[DFT (LDA)] BrSbTa in P3m1 (remark: doubtful): density of electronic states g(E) within roughly 0.2 eV on either side of the Fermi level = 0.481 states/eV per atom
[DFT (LDA)] NiSiV in F-43m (remark: doubtful): density of electronic states g(E) within roughly 0.2 eV on either side of the Fermi level = 1.392 states/eV per atom
[GW (G0W0 from PBE)] O5SnW in Pm, +1.6% equibiaxial strain in (001): calculated VBM–CBM gap = 1.73 eV
[MACE-MPA-0 (machine-learned potential)] As3Rb5Sr2 in I4/mmm: G_VRH = 9.80 GPa, modulus of elasticity (Hill average) = 24.66 GPa, elastic constant C11 = 31.68 GPa, elastic constant C12 = 14.73 GPa, elastic constant C13 = 8.89 GPa, elastic constant C33 = 26.77 GPa